DFT-PBEsol run on RbK3Te2Br8I4 (Pm) finished: calculated band gap = 1.67 eV
DFT-r2SCAN run on TiCu₃Al₂ (P6₃/mmc) finished: lattice constant a = 4.102 Å, lattice constant c = 11.11 Å
OFR2 run on Cs2AgAuCl2F4 (Fmmm) finished: hole mass (harmonic mean over directions) = 0.501 m_e
AM05 run on RbVN₂ (Fd3̄m), substitutional C impurity at the N site (C_N), substituted fraction x = 1/16 (remark: doubtful: it includes the strain energy of another functional's geometry) finished: substitution energy = 3.31 eV
DFT-HSE06 run on ordered Hf₀.₅Zr₀.₅Ag(110) (P4mm), 12.1 Å thick layer finished: calculated band gap = 0.00 eV
DFT-HSE06 run on La3Pd4Zn4 (C2/m), Ge substituting for Zn, 1 in 12 finished: density of states within about 0.4 eV of the Fermi level = 0.444 states/eV per atom
DFT (LDA) run on Y₂VIrRh₂ (C2/m) (remark: doubtful: it includes the strain energy of another functional's geometry) finished: formation energy = -0.74 eV per atom
HISS run on MoP2 (Cmc21), Sb substituting for P (4-fold site), 1 in 24 finished: density of states within about 0.4 eV of the Fermi level = 0.108 states/eV per atom
DFT-r2SCAN run on Ge₆Sn₃SiC₆ (Pm) finished: mean distance from Si to its 3 nearest neighbours = 1.955 Å, mean distance from Sn to its 3 nearest neighbours = 2.213 Å
DFT-HSE06 run on MgMnHfSe4 (Imma) finished: calculated widest gap near the Fermi level = 0.858 eV, calculated gap between filled and empty levels = 0.858 eV, largest spin moment on one atom = 4.576 μB
MS-B86bl run on Hf₂MnIr (Fm3̄m), neutral Hf vacancy defect (Vac_Hf), supercell of 32 atoms finished: density of states within about 0.4 eV of the Fermi level = 0.580 states/eV per atom
SOGGA run on Mg₂Zr₂PdAuIn₂ (P4̄m2) (remark: doubtful) finished: energy of mixing from MgZrPdIn and MgZrAuIn in the F-43m structure = -6.841 meV/atom
MACE-MPA-0 (machine-learned potential) run on In2Ge2O7 (Fd-3m) finished: formation energy = -1.77 eV per atom
BEEF-vdW run on HfTi₂SnS₈ (C2/m), substitutional Sb impurity at the S site (Sb_S) (next to 1 Hf and 2 Ti), substituted fraction x = 1/32 finished: density of states within about 0.4 eV of the Fermi level = 0.315 states/eV per atom
DFT-HSE06 run on HfPdSi (P2₁/m), neutral Si vacancy defect (Vac_Si) (next to 6 Hf and 3 Pd), supercell of 36 atoms finished: density of states within about 0.4 eV of the Fermi level = 0.275 states/eV per atom
DFT-HSE06 run on Fe₃Co₃Pt₂Ni₂(110) (P4mm), 3.9 Å thick layer finished: density of states within about 0.2 eV of the Fermi level = 0.256 states/eV per atom, spin polarisation near the Fermi level = -11.03 %, largest spin moment on one atom = 3.349 μB